DFT results

hybrid DFT (HSE06) predicts that Mg on Hf's site next to Sr on Hf's site in monoclinic HfO2 (space group P21/c) (remark: the host may rearrange around Mg_Hf–Sr_Hf(0); the host may rearrange around Sr_Hf(0)) has a binding energy E_b for neutral defects (positive = bound) of 1.31 eV.
hybrid DFT (HSE06) gives the (Ga_{Zr}–Sr_{Zr}) defect complex in monoclinic zirconium oxide a binding energy E_b for E_F at midgap (positive = bound) of 0.13 eV and a binding energy E_b for E_F at the CBM (positive = bound) of 0.13 eV.
DFT (r2SCAN) predicts that the (As_{N}–C_{Ga}) defect complex in gallium(III) nitride (remark: As_N–C_Ga can rearrange into a lower defect) has a binding energy E_b for As_{N}^• + C_{Ga}^•• -> (As_{N}–C_{Ga})^••• (positive = bound) of 1.45 eV.
hybrid DFT (HSE06) predicts that F on O's site next to Mg on Si's site in alpha-quartz SiO2 (space group P3221) (remark: the host may rearrange around F_O–Mg_Si(+1); the host may rearrange around Mg_Si(0)) has a binding energy E_b for F_{O}^• + Mg_{Si}^× -> (F_{O}–Mg_{Si})^• (positive = bound) of 2.15 eV.
hybrid DFT (HSE06) predicts that B on C's site next to Sc on Si's site in 4H-SiC (space group P63mc) (remark: B_C–Sc_Si(+3) can rearrange into a lower defect; B_C–Sc_Si(+3) has rearranged away from the named sites; B_C–Sc_Si can rearrange into a lower defect) has a binding energy E_b for E_F at the VBM (positive = bound) of 1.92 eV.
DFT (r2SCAN) predicts that the (Al_{Ga}–Ti_{Ga}) defect complex in monoclinic gallia has a binding energy E_b for Al_{Ga}^× + Ti_{Ga}^• -> (Al_{Ga}–Ti_{Ga})^• (positive = bound) of 0.01 eV and a binding energy E_b for Al_{Ga}^× + Ti_{Ga}^× -> (Al_{Ga}–Ti_{Ga})^× (positive = bound) of 0.03 eV.
hybrid DFT (HSE06) gives the (Va_{O}–H_{i}) defect complex in theta-aluminium oxide (space group C2/m) a binding energy E_b for E_F at the VBM (positive = bound) of -0.61 eV, a binding energy E_b for E_F at the CBM (positive = bound) of -0.03 eV and a binding energy E_b for neutral defects (positive = bound) of 2.00 eV.
hybrid DFT (HSE06) gives the (Y_{Al}–Zn_{Al}) defect complex in aluminum nitride a binding energy E_b for Y_{Al}^× + Zn_{Al}^• -> (Y_{Al}–Zn_{Al})^• (positive = bound) of 0.26 eV, a binding energy E_b for Y_{Al}^× + Zn_{Al}^× -> (Y_{Al}–Zn_{Al})^× (positive = bound) of 0.22 eV and a binding energy E_b for Y_{Al}^× + Zn_{Al}′ -> (Y_{Al}–Zn_{Al})′ (positive = bound) of 0.04 eV.
hybrid DFT (HSE06) predicts that the (P_{Si}–Si_{N}) defect complex in beta-silicon nitride (space group P6_3/m) (remark: some electrons of P_Si–Si_N(-3) may be the host's own; P_Si–Si_N can rearrange into a lower defect) has a binding energy E_b for P_{Si}′′ + Si_{N}′ -> (P_{Si}–Si_{N})′′′ (positive = bound) of 3.36 eV.
DFT (r2SCAN) predicts that the (Va_{O}–Va_{O}) defect complex in hexagonal germanium oxide has a binding energy E_b for Va_{O}^× + Va_{O}^× -> (Va_{O}–Va_{O})^× (positive = bound) of 0.09 eV.
hybrid DFT (HSE06) gives the (Y_{Zr}–Y_{Zr}) defect complex in HZO (space group Pc) (alloy with ordered site occupancy) (remark: the host may rearrange around Y_Zr–Y_Zr(+1); the host may rearrange around Y_Zr(+1)) a binding energy E_b for Fermi level at the host's own trapped hole's level (positive = bound) of 0.82 eV.
hybrid DFT (HSE06) predicts that the (C_{O}–F_{O}) defect complex in cubic indium sesquioxide (remark: the host may rearrange around C_O–F_O(+5); C_O–F_O(+5) may not be converged; the host may rearrange around C_O(+4)) has a binding energy E_b for C_{O}^•••• + F_{O}^• -> (C_{O}–F_{O})^••••• (positive = bound) of -1.15 eV.
DFT (r2SCAN) gives the (F_{O}–Va_{Si}) defect complex in zirconium orthosilicate (space group I4_1/amd) (remark: F_O–v_Si(+1) can rearrange into a lower defect; the host may rearrange around F_O–v_Si(+1); F_O–v_Si can rearrange into a lower defect; v_Si(0) can rearrange into a lower defect; the host may rearrange around v_Si(0); v_Si can rearrange into a lower defect) a binding energy E_b for F_{O}^• + Va_{Si}^× -> (F_{O}–Va_{Si})^• (positive = bound) of 2.01 eV.
hybrid DFT (HSE06) predicts that the (Be_{Ga}–Ga_{Sb}) defect complex in gallium antimonide has a binding energy E_b for E_F at midgap (positive = bound) of -0.30 eV and a binding energy E_b for E_F at the CBM (positive = bound) of -0.90 eV.
hybrid DFT (HSE06) predicts that the (H_{i}–H_{i}) defect complex in zircon-type hafnium orthosilicate has a binding energy E_b for H_{i}^• + H_{i}^• -> (H_{i}–H_{i})^•• (positive = bound) of -0.25 eV, a binding energy E_b for H_{i}′ + H_{i}^• -> (H_{i}–H_{i})^× (positive = bound) of 1.54 eV and a binding energy E_b for H_{i}′ + H_{i}′ -> (H_{i}–H_{i})′′ (positive = bound) of 0.03 eV.
hybrid DFT (HSE06) predicts that the (Al_{Ge}–F_{i}) defect complex in germanium has a binding energy E_b for E_F at the VBM (positive = bound) of 1.22 eV, a binding energy E_b for E_F at midgap (positive = bound) of 0.72 eV, a binding energy E_b for E_F at the CBM (positive = bound) of 0.33 eV and a binding energy E_b for neutral defects (positive = bound) of 1.47 eV.
hybrid DFT (HSE06) predicts that N on S's site next to a vacancy of Mo in 2H-MoS2 (space group P63/mmc) (remark: N_S–v_Mo(-1) can rearrange into a lower defect; N_S–v_Mo can rearrange into a lower defect) has a binding energy E_b for N_{S}^× + Va_{Mo}′ -> (N_{S}–Va_{Mo})′ (positive = bound) of 0.53 eV.
DFT (r2SCAN) gives the (Sn_{Zn}–H_{i}) defect complex in zinc(II) oxide (remark: Sn_Zn–H_i(+3) is lower with its parts further apart) a binding energy E_b for Sn_{Zn}^•• + H_{i}^• -> (Sn_{Zn}–H_{i})^••• (positive = bound) of -0.95 eV.
hybrid DFT (HSE06) gives Al on C's site next to Al on C's site in C (space group Fd-3m) a binding energy E_b for Al_{C}^× + Al_{C}^• -> (Al_{C}–Al_{C})^• (positive = bound) of 3.35 eV, a binding energy E_b for Al_{C}^× + Al_{C}^× -> (Al_{C}–Al_{C})^× (positive = bound) of 2.88 eV, a binding energy E_b for Al_{C}′ + Al_{C}^× -> (Al_{C}–Al_{C})′ (positive = bound) of -0.23 eV and a binding energy E_b for Al_{C}′ + Al_{C}′ -> (Al_{C}–Al_{C})′′ (positive = bound) of -3.87 eV.